DFT results

r2SCAN gives In on the Fe site in Fe2Sr2LiN3 [C2/c] (1-in-8 replacement) a total spin moment per cell of 3 Bohr magnetons and a largest atomic spin magnetic moment of 2.831 Bohr magnetons.
PBEsol predicts that the neutral C vacancy in Au3NiKC6N6 [P312] (supercell size: 34 atoms) has a total spin moment per cell of 6 Bohr magnetons and a largest atomic spin magnetic moment of 1.628 Bohr magnetons.
HSE06 gives a neutral In vacancy (site 2 of 2) in MgIn2VO6 [R3] (40-atom cell) a total spin moment per cell of 1 Bohr magnetons and a largest atomic spin magnetic moment of 0.977 Bohr magnetons.
N12 gives Pd substituting for Co in CsCl-type CoSi [Pm-3m] (1 in 16) (remark: doubtful) a total spin moment per cell of 6.445 Bohr magnetons.
r2SCAN gives a neutral H interstitial in K2IrF6 [P-3m1] (27-atom cell) a total spin moment per cell of 2 Bohr magnetons and a largest atomic spin magnetic moment of 0.516 Bohr magnetons.
r2SCAN gives Ir substituting for Cd in wurtzite CdS [P63mc] (1 in 18) a total spin moment per cell of 3 Bohr magnetons and a largest atomic spin magnetic moment of 1.604 Bohr magnetons.
r2SCAN predicts that Te on the Sc site in wolframite-type TaScO4 (1-in-8 replacement) has a total spin moment per cell of 1 Bohr magnetons and a largest atomic spin magnetic moment of 0.254 Bohr magnetons.
PBEsol gives Mg7CoGe6O21 [P-1] (close pair) a total spin moment per cell of 2 Bohr magnetons and a largest atomic spin magnetic moment of 0.720 Bohr magnetons.
PBEsol+D3 gives the neutral Cs vacancy (next to 4 Cs, 3 Cu, 4 Rb and 3 Sb) in CuRb2Cs3Sb2 [R-3m] (supercell size: 32 atoms) (remark: doubtful: the moment doesn't fit the electron count, so bands are partly filled on this k-mesh) a total spin moment per cell of 0.828 Bohr magnetons and a largest atomic spin magnetic moment of 0.112 Bohr magnetons.
r2SCAN gives the neutral Fe vacancy (site 1 of 5) in CoFe7 [Pmmm] (supercell size: 32 atoms) (remark: doubtful) a total spin moment per cell of 79.88 Bohr magnetons.
r2SCAN+D3(BJ)-ATM gives the neutral At self-interstitial in Tl3OAt [P6_3/mmc] (supercell size: 30 atoms) a total spin moment per cell of 1 Bohr magnetons and a largest atomic spin magnetic moment of 0.306 Bohr magnetons.
BLYP gives Sb on the S site (next to 1 As and 3 Bi) in Bi3AsS6 [Cmc2_1] (1-in-24 replacement) (remark: doubtful) a total spin moment per cell of 0.000 Bohr magnetons and a largest atomic spin magnetic moment of 0.000 Bohr magnetons.